Simulation summary

At the PET-OMat-S+D3(BJ) (machine-learned potential) level, Cd4S2SeTe (P3m1) shows a formation energy per atom of -0.54 eV per atom.
According to r2SCAN, Ge1 Se5 Sn4 (#166) has a formation energy per atom of -0.35 eV per atom.
According to r2SCAN, Cd2 Mg2 S3 Te1 (#6) has a formation energy per atom of -1.03 eV per atom.
At the TPSS level, Ag1 Cu2 Mg1 (#139) shows a formation energy per atom of -0.02 eV per atom.
At the r2SCAN+SOC level, Au1 Cu1 Y1 (#107) shows a formation energy per atom of -0.56 eV per atom.
According to rSCAN, Pd2 Pt1 Zr1 (#63) (remark: doubtful: it includes the strain energy of another functional's geometry) has a formation energy per atom of -0.95 eV per atom.
According to rVV10, Se4 Te2 Ti1 Zr2 (#12) has a formation energy per atom of -1.06 eV per atom.
According to vdW-DF2, Cu2 Hg1 In2 S2 Se3 (#8) has a formation energy per atom of -0.42 eV per atom.